1. amorphous HfO2 bearing 6.7 fluorine atoms per square nanometer, surface Hf atom (bonded to 5 O and F, and to N of the adsorbate; 3.3 Å below the adsorbate-free surface's top heavy atom) beside intact adsorbed pyridine, adsorbate coverage of 0.84 per nm²: r²SCAN on r²SCAN+rVV10 geometries (remark: one small patch, and a learned potential made the glass; the surface is metastable, as it has a lower form) Bader atomic charge q(Hf) in the electronic ground state 2.65 e, Bader atomic charge q(Hf) in the core-hole final state, hole charge counted 2.79 e